DFT results

When P at the N position (site 1 of 2) in Sc5N4 (R-3m) (x_P = 25%) is calculated with r2SCAN meta-GGA, the lattice constant a is 3.308 Å, the lattice constant c is 41.15 Å, the mean distance from the doped site to its 6 nearest neighbours is 2.533 Å and the change in volume per atom is 11.70 %.

When Ta at the Ti position in TiIrGe (P63/mmc) (substitution level 1/12) is calculated with r2SCAN meta-GGA, the lattice constant a is 4.339 Å, the lattice constant c is 5.474 Å, the mean distance from the doped site to its 14 nearest neighbours is 2.847 Å and the change in volume per atom is 0.408 %.

We ran DFT (PBEsol) on ordered In0.25Ga0.75Sb (R3m) and found that its lattice constant a is 4.395 Å and its lattice constant c is 86.20 Å.

We ran DFT (PBEsol) on CsCl-type PdIn and found that its lattice constant a is 3.247 Å. In experiments on it, a = 3.246 Å (CsCl type).